Computed values

* InSn2Br4Cl (I4/mcm): r²SCAN electron mass in the lightest direction 0.56 mₑ, electron mass in the heaviest direction 3.57 mₑ, density-of-states mass of the electrons 2.62 mₑ, electrons' distance to the next band at their edge 0.50 eV, electrons' least distance to the next band, among the states near their edge 0.00 eV, hole mass in the lightest direction 1.05 mₑ
* Ba2CuRhN2 (Pmmm): PBEsol volume 19.4 Å³/atom
* scheelite samarium vanadate: r²SCAN density 5.90 g/cm³, energy above competing phases 21 meV/atom
* scheelite-type rubidium periodate: r²SCAN electronic permittivity by r2SCAN 2.57
* BeAl3ThO3(BO3)3 (R32): r²SCAN net moment 0.00 μB/atom
* NbNiP8 (P-31c): a learned potential, on a structure that the potential relaxed and DFT didn't volume by a learned potential, on a structure that it relaxed and DFT didn't 15.05 Å³ per atom, formation energy by a learned potential, on a structure that it relaxed and DFT didn't -0.382 eV per atom, energy above rivals by a learned potential, on a structure that it relaxed and DFT didn't -6 meV per atom
* Sr7Ti9P4O16 (Amm2): r²SCAN volume 14.1 Å³/atom
* Sc2Zr2OSe6 (P-1): r2SCAN+rVV10 density 4.86 g/cm³, cohesive energy 5.56 eV/atom
* PbO (R-3): PBE mean electron mass 0.83 m_e
* Cs3Ca2I7 (I4/mmm): r2SCAN+rVV10 energy of formation -1.82 eV/atom
* ZrO(CO3) (zirconyl carbonate) (Amm2): r²SCAN electronic permittivity 4.34
* KLi2Pd3 (P6/mmm): PBEsol phonon-limited resistivity at 300 K along the best direction 5.06 μΩ cm, ratio of the highest to the lowest resistivity by direction 4.18, phonon-limited resistivity at 77 K by Ziman's formula 1.30 μΩ cm, rise of the phonon-limited resistivity with temperature at 300 K 0.35 % per K, Drude lifetime of the electrons at 300 K 35.5 fs, plasma energy in PBEsol 4.51 eV
* CaMg2Sb2 (P-3m1): a fit to the RPA's screening (on r2SCAN's bands) inverse range of the screening 1.12 Å⁻¹
* Nb6ZnTe (Pm-3): r2SCAN with the coupling to phonons Sommerfeld coefficient γ in r2SCAN 37.43 mJ/(mol K²)
* MoMnRh2 (Pmma): r²SCAN volume 14.2 Å³/atom
* Y2(CO3)2(SO4) (C2): r²SCAN volume 13.9 Å³/atom